Simulation summary

As substituting for Se (next to 3 Bi) in Bi3Sb3Se4Te5 in P1 (1 in 8) was studied in PBE+D3 (remark: doubtful: it includes the strain energy of another functional's geometry), where its substitution energy equals 1.1 eV.
In substituting for Sn in half-Heusler HfNiSn in F-43m (1 in 8) was studied in LDA, where its substitution energy equals 1.2 eV.
Within LAK, As-site Te (site 2 of 2) in orthorhombic Al4PAs3 in Pmm2 (sublattice concentration 1/12) (remark: doubtful: it includes the strain energy of another functional's geometry) is found to have a substitution energy of 1.9 eV.
Si-site P (next to 1 Ge and 3 Si) in monoclinic GeSi3 in P2/m (sublattice concentration 1/24) was studied in LDA (remark: doubtful: it includes the strain energy of another functional's geometry), where its substitution energy equals 0.2 eV.
Hf substituting for Th in ThAu in Cmcm (1 in 12) was studied in PBEsol, where its substitution energy equals 0.6 eV.
Within PET-MAD-S 1.6 (machine-learned potential), In-site Pb in rhombohedral InGaS2 in R3m (sublattice concentration 1/7) (remark: doubtful: it includes the strain energy of another functional's geometry) is found to have a substitution energy of 1.6 eV.
P substituting for S (next to 2 Sn and 1 Ti) in TiSn3S8 in R-3m (1 in 16) was studied in PBEsol, where its substitution energy equals 2.1 eV.
Within PET-OMat-S (machine-learned potential), Mo-site Re in cubic HfMo2 in Fd-3m (sublattice concentration 1/16) is found to have a substitution energy of -0.5 eV.
Sn-site Sb in L12 LaSn3 in Pm-3m (sublattice concentration 1/24) was studied in PBEsol, where its substitution energy equals 0.0 eV.
Sn-site B (next to 1 C) in monoclinic Sn2CGe in Cm (sublattice concentration 1/18) was studied in r2SCAN, where its substitution energy equals 0.3 eV.
Within PBE, Ti-site Nb in half-Heusler TiFeSb (sublattice concentration 1/8) is found to have a substitution energy of 0.2 eV.
Within r2SCAN, Ni-site Pt in tetragonal NiCo2S4 in I41/amd (sublattice concentration 1/4) (remark: doubtful: it includes the strain energy of another functional's geometry) is found to have a substitution energy of 0.7 eV.
Hg substituting for Al (next to 3 Al) in La2Al3In in Pmm2 (1 in 12) was studied in r2SCAN (remark: doubtful: it includes the strain energy of another functional's geometry), where its substitution energy equals -0.1 eV.
Within PBEsol, Cd-site Tl in pyrochlore Cd2Ta2O7 (sublattice concentration 1/8) is found to have a substitution energy of 1.0 eV.
Ti substituting for Zr (site 2 of 2) in HfZr3O8 in Amm2 (1 in 6) was studied in PBEsol, where its substitution energy equals 1.3 eV.
Within PET-MAD-S 1.6 (machine-learned potential), Sn-site Al in tetragonal Mg2SnPCl3 in P4/mmm (sublattice concentration 1/4) is found to have a substitution energy of -1.2 eV.
Ti-site Zr in rhombohedral TiMo3Al3 in R3 (sublattice concentration 1/5) was studied in MACE-MPA-0 (machine-learned potential), where its substitution energy equals 0.7 eV.
Within PBEsol, Si-site Sb in orthorhombic HfSiO4 in Cmmm (sublattice concentration 1/4) (remark: doubtful) is found to have a substitution energy of 3.9 eV.
Within LDA, Si-site Al (site 3 of 4) in monoclinic SnSi4Ge5 in Cm (sublattice concentration 1/12) (remark: doubtful) is found to have a substitution energy of 0.2 eV.
Within PET-OMat-S (machine-learned potential), Ta substituting for Nb in Hf2Ti2NbN5 in R3m (1 in 4) is found to have a substitution energy of -0.1 eV.
Within PBE+D3(BJ), I at a substitutional site in trigonal Se in P3121 (sublattice concentration 1/27) is found to have a substitution energy of 0.7 eV.
Within PET-OMat-S (machine-learned potential), Se-site Sb in rhombohedral Mn2SSe in R-3m (sublattice concentration 1/7) is found to have a substitution energy of 1.2 eV.
S substituting for Se (next to 3 Mo) in MoWSe4 in P-6m2 (1 in 16) was studied in PBE+D3(BJ), where its substitution energy equals -0.5 eV.
Within PET-MAD-S 1.6+D3(BJ) (machine-learned potential), Sb-site Pb in marcasite-type RuSb2 (sublattice concentration 1/16) is found to have a substitution energy of 0.9 eV.
Sn-site Pb (10-fold site) in rhombohedral PtAuSn4 in R-3m (sublattice concentration 1/16) was studied in PET-MAD-S 1.6 (machine-learned potential), where its substitution energy equals 0.1 eV.
Within PET-OMat-S (machine-learned potential), Ta-site Mo in trigonal TaSi2 in P3112 (sublattice concentration 1/9) is found to have a substitution energy of 0.1 eV.
Al-site Zn (site 1 of 2) in monoclinic Al4C3 in C2/m (biaxial ε∥ = +1.2% on (11-20), doping level 1/16) was studied in PET-MAD-S 1.6 (machine-learned potential), where its substitution energy equals 2.5 eV.
C-site B in tetragonal Si3C in P-4m2 (sublattice concentration 1/8) was studied in r2SCAN, where its substitution energy equals -0.4 eV.
Within r2SCAN+rVV10, Ba-site Sr in orthorhombic BaCaTi2O6 in Amm2 (sublattice concentration 1/4) is found to have a substitution energy of -0.2 eV.
S-site Bi (site 4 of 6) in monoclinic Be2Zn6S6TeSe in Pm (sublattice concentration 1/12) was studied in PET-OMat-S (machine-learned potential), where its substitution energy equals 3.5 eV.
Co-site Ni in cubic CoP3 in Im-3 (sublattice concentration 1/8) was studied in PBE, where its substitution energy equals 1.0 eV.
S-site I (site 1 of 3) in a sheet of TaSn2S3Se3 (sublattice concentration 1/9) was studied in r2SCAN, where its substitution energy equals 0.1 eV.